DFT results

* Pr2Sn2O7 (Fd-3m): DFT-HSE06 (remark: 4f levels left out) calculated band gap 4.38 eV
* K2CAsPO7 (P2_1/m, No. 11): DFT-HSE06 calculated band gap 5.79 eV